Computed values

We ran DFT (PBEsol) on decohesion at a (0001) layer of silver atoms substituting for cobalt in cobalt (Co) (P6_3/mmc) (silver sheet concentration 4.78/nm², equivalent to 1 in every 4 primitive planar cells, neutral supercell, split at an interlayer distance of 1.98 Å) (remark: this method missed its lab check) and found that its change in relaxed work of separation per Ag atom (bulk-to-surface segregation energy, negative if embrittling) is -1.34 eV and its relative change in relaxed cleavage energy compared with the pristine crystal is -20.3 %.